amorphous In-Ga oxide (In:Ga = 1:5), O atom (neighbours Ga at 1.81 Å (which has 4 O), Ga at 1.85 Å (4 O), In at 2.18 Å (5 O); 3.27 Å from the defect) at an O vacancy holding one H (charge +1; as H on metal; the missing O was bonded to 1 In and 2 Ga; nearest metals Ga at 1.6 Å, In at 2.3 Å, Ga at 2.7 Å, Ga at 2.9 Å and Ga at 3.2 Å) | r²SCAN (remark: not checked against measurements; a learned potential made the glass; includes a lasting rearrangement of the glass; without the cell's charged background, about 0.2 eV higher per unit of positive charge; with the core hole its sign may differ) | initial-state O 1s binding-energy shift (relative to its element's mean in the defect-free film): -0.29 eV | initial-state O 1s binding-energy shift (relative to the same atom without the defect): 1.20 eV
H_O in an amorphous-HfO<sub>2</sub> stack with TiN(001) electrodes on both sides, 1.8 Å from the outermost electrode layer at interface 1, site with 2 Hf + 1 Ti nearest neighbours, areal density 8.6×10¹³ cm⁻² | PBEsol (remark: one site in one model) | number of Bader electrons that the electrode gains from the defect: 0.46 | Bader charge of the H atom: -0.59 e
Nb2N in P-31m, Be migration by the vacancy mechanism, on Nb's site, paired with a vacancy of Nb | PBEsol on r2SCAN geometries (remark: not checked against measurements; activation energies built on it missed their lab check) | migration barrier (within the (001) plane): 2.62 eV | upper bound on the migration barrier (in all three dimensions): 3.09 eV | top of the highest hop in which the guest moves (above the lowest guest-vacancy pair): 2.62 eV
SiH2Cl2 adsorbed on InP(100)-(2×2), ending in P dimers with one H each, coverage 0.72 per nm², intact | r2SCAN+rVV10 (remark: at best metastable, as a reacted form is lower in r2SCAN+rVV10) | net Bader charge on the adsorbate: -0.03 e | vacuum level shift on adsorption: -0.37 eV